## substitutionally Hf-doped Zn$_{2}$SnO$_{4}$ (P$_{4122}$) (12.5% of Zn sites, 3.1×10²¹ cm⁻³), periodic array of neutral dopants, site beside 6 O, at the undoped r2SCAN lattice, site symmetry 1, no spin-orbit coupling
LAK on r²SCAN geometries results
remark: not checked against measurements; another form is close in energy, and other methods may prefer it
mean height above the valence-band top of the Hf d level resonant with the conduction band: 5.77 eV
energy above the valence band edge of the bottom of the conduction-band Hf d level: 4.76 eV
highest energy of the Hf d manifold in the CB relative to the VB edge: 6.85 eV
fractional occupation of the Hf d level in the conduction band: 0.0 %
weight on the Hf site of the Hf d level in the CB: 46 %

## MgZnO$_{2}$ (Pmc21) with 6.25% of the Mg sites occupied by Hf (1.3×10²¹ cm⁻³), ordered alloy, periodic array of neutral dopants, at the undoped r2SCAN lattice, no spin-orbit coupling
TASK on r²SCAN geometries results
remark: not checked against measurements
mean height above the valence-band top of the Hf d level resonant with the conduction band: 6.66 eV
energy above the valence band edge of the bottom of the conduction-band Hf d level: 6.08 eV
highest energy of the Hf d manifold in the CB relative to the VB edge: 8.19 eV
fractional occupation of the Hf d level in the conduction band: 0.0 %
weight on the Hf site of the Hf d level in the CB: 53 %